r²SCAN+rVV10 run on short-circuit capacitor model of (001) ZrO₂ in the monoclinic P21/c structure, contacted on both sides by IrO₂(100) with O termination, 8 cation planes thick, clamped to the polar phase's lattice, twofold axis a along the polar phase's long axis, rutile IrO2 strained to fit the film, single domain (remark: not checked against measurements) finished: minimum in-plane principal strain applied to the electrode to match the film (positive for tension) = -4.2 %, higher principal epitaxial strain of the electrode on the film (tensile positive) = -2.5 %
LAK on r²SCAN geometries run on amorphous In-Ga-O with In:Ga = 1:2, O atom (neighbours Ga at 1.82 Å (which has 4 O), Ga at 1.84 Å (4 O); 3.78 Å from the defect) at an O vacancy (charge 0; the missing O was bonded to 2 In and 1 Ga; nearest metals In at 1.6 Å, Ga at 1.8 Å, In at 2.7 Å, Ga at 3.0 Å and Ga at 3.3 Å) (remark: such values missed their lab check; a learned potential made the glass) finished: ¹⁷O quadrupolar coupling constant C_Q = 3.91 MHz, EFG asymmetry parameter η = 0.85
PBEsol on HSE06 geometries run on alpha-quartz GeO2 (P3121), Al on Ge's site next to F on O's site, charge +1, spin 1/2, about C1 symmetry, nucleus: O with 1 Al at 1.82 Å and 1 Ge at 1.84 Å, with the most spin (remark: HSE06, which gave the structure, may spread the hole too far) finished: isotropic hyperfine parameter a for ¹⁷O = -19.4 MHz, A_dip(¹⁷O) (A∥ = A_iso + 2A_dip) = -76.8 MHz, quadrupolar coupling constant χ of oxygen-17 = -5.93 MHz, spin density integrated over the atom's Voronoi cell = 0.520 electrons
rev-vdW-DF2 run on interstitial sulfur beneath the stepped Mo(321) surface, S: 1.8 at./nm², strongest-binding site 2.15–4.3 Å deep (remark: metastable, as a structure with a displaced host atom lies over 1 eV lower) finished: maximum displacement of the host atoms = 0.87 Å, elastic energy of the host crystal = 3.72 eV
RPBE//rev-vdW-DF2 run on CH₃CH(CH₂)CH₃ ligand dissociation Al(CH₃CH(CH₂)CH₃)3* → Al(CH₃CH(CH₂)CH₃)2* + CH₃CH(CH₂)CH₃* on the Al/Ni-terminated (110) surface of NiAl at a PF₃ precoverage of 1.8 nm⁻², in-plane cell area 1.64 nm² (remark: the saddle has no imaginary mode on a rigid slab) finished: apparent activation energy relative to the gas-phase reactant = 1.16 eV
harmonic transition-state theory on r²SCAN+rVV10//rev-vdW-DF2 run on CNH₂(ads) → NH₂(ads) + C(ads) on Pt(111) (remark: the same calculation in rev-vdW-DF2 missed its lab check on barriers) finished: log10 of the forward rate coefficient in s⁻¹ at 200 °C = -8.3, log10 of the forward rate coefficient in s⁻¹ at 300 °C = -4.7, log10 of the forward rate coefficient in s⁻¹ at 400 °C = -2.1, log10 of the site-normalized backward rate constant in s⁻¹ at unit coverages, 300 °C = 1.4
PBEsol on r²SCAN+rVV10 geometries run on unsupported (101) thin film of I41/amd anatase TiO₂ with a thickness of 6 metal-atom layers, (2×1) slab cell, clean, 2 Lu-for-Ti substitution and 1 V_O per 39 Å² surface unit cell, dopants at the slab centre (remark: not checked against measurements) finished: solution energy (taking up bixbyite Lu2O3 and giving off rutile TiO2) = 0.971 eV per Lu, unsigned change in vacuum-level step relative to the undoped film = 0.46 eV
HSE06 run on HfZrO₄ (P-1, triclinic), Sr_Hf, atomically ordered alloy, each species in equilibrium with its pure elemental phase (remark: a hybrid suits this metal reservoir poorly; not checked against measurements) finished: formation energy with the Fermi level at midgap = 4.94 eV, defect charge state q (EF at midgap) = -2 e, E_form at the VBM (q = 0) = 7.85 eV, E_form at the VBM (q = -2) = 10.39 eV
HSE06 run on A-type La₂O₃, Si_La-Sr_La pair, charge +1, spin 1/2, about C1 symmetry, nucleus: O with 5 La at 2.61 to 2.81 Å and 3 O at 2.80 to 2.98 Å, with the most spin (remark: a lower, rearranged state exists) finished: ¹⁷O principal hyperfine coupling constant (smallest in magnitude) = 81.6 MHz, intermediate-magnitude principal value of the ¹⁷O hyperfine tensor = 82.2 MHz, ¹⁷O principal hyperfine coupling constant (largest in magnitude) = -295 MHz, core correction A1c to the ¹⁷O Fermi-contact hyperfine coupling = 108 MHz
r²SCAN+rVV10 run on β-Si₃N₄(10-10) with 4.5 NH₂ and 4.5 NH per nm², after replacing 3.0 NH₂ per nm² by Br, surface area of 1.32 nm² per cell finished: valence band maximum of the slab's upper half relative to vacuum = -5.72 eV, CBM of the slab's upper half vs. vacuum = -1.46 eV
RPBE ΔSCF on r²SCAN+rVV10 geometries run on clean (111) surface of copper, surface Cu atom (bonded to 9 Cu, and to O of the adsorbate; 0.1 Å above the adsorbate-free surface's top heavy atom; one of 3 alike) beside the adsorbed product of the step MoO2Cl2 → MoOCl2* + O*, θ = 1.14 nm⁻² (remark: its lab check passed, but had no case like this; not fully relaxed in its magnetic state; the product may have lower forms) finished: EB(Cu 2p3/2) (EF = 0, calibrated to one experimental line) = 932.40 eV, Cu 2p3/2 chemical shift referenced to the substrate's own Cu 2p3/2 line = -0.41 eV
r2SCAN run on In-Ga-Zn oxide (amorphous, 3:1:2 metal atomic ratio), Zn atom (bonded to 5 O; 3.78 Å from the defect) (the lower in shift of 2 such) at an O vacancy with one H 2.8 Å away (charge -1; as H on metal; the missing O was bonded to 2 In, 1 Ga and 1 Zn; the metals nearest to the vacant site are In at 1.5 Å, In at 2.1 Å, Zn at 2.2 Å, Ga at 2.2 Å and Ga at 3.4 Å) (remark: not checked against measurements; a learned potential made the glass; metals trap two of the electrons, and in HSE06 such forms are almost never as stable as charge +1; without the cell's charged background, about 0.2 eV higher per unit of positive charge; with the core hole its sign may differ) finished: Zn 1s binding energy shift in the initial-state approximation, relative to the Zn mean in the pristine film = -0.16 eV, initial-state ΔBE(Zn 1s) vs. the same atom without the defect = 0.06 eV
r²SCAN on r²SCAN+rVV10 geometries run on amorphous Al2SiO5, reaction Al-O + HCl → Al-Cl + H-O of one molecule with one Al-O bond, mean over 2 typical bonds (remark: barely checked against measurements; a learned potential made the glass; probably about 0.2 eV too low, to judge by coupled cluster on molecules; the search is unsure in glasses with a metal; many such bonds gave no path; the molecule may have easier ways to react; at some sites the attacked bond doesn't fully break; at some sites a higher saddle may lie on the way) finished: barrier height ΔE‡ relative to the infinitely separated molecule and glass = 3.39 eV
PBE0-D3(BJ) on a saddle from the learned potential OrbMol-v2 run on gas-phase addition of H₂S to RuO₄ to form RuO₃(OH)(SH) (remark: not checked against measurements; DFT didn't confirm this saddle) finished: saddle-point electronic energy on the singlet PES relative to the reactant asymptote = 93.0 kJ mol⁻¹
r²SCAN+rVV10 run on NiF₂(110) surface, reaction Ni* + 2 F* + Ga(NMe2)3(g) → Ni vacancy + NiF(NMe2)(g) + GaF(NMe2)2(g) at a top Ni atom (originally bonded to 5 F), surface area of 1.20 nm² per cell (remark: this method missed its lab check on which materials etch) finished: overall reaction energy per atom removed = 5.03 eV
rev-vdW-DF2 run on reaction NiCp(NO)* → Ni(NO)* + (Cp)* on Si-terminated NiSi2(111) precovered with 7.8 Cl per nm², in-plane cell area 1.15 nm² (remark: this method missed its lab check on clean surfaces' barriers; the surface itself rearranges; the layer rearranges into a higher form than its reference, and a lower one may exist; any barrier to entering the layer is left out; only an estimate, as no saddle converged) finished: apparent activation energy relative to the gas-phase reactant = 0.74 eV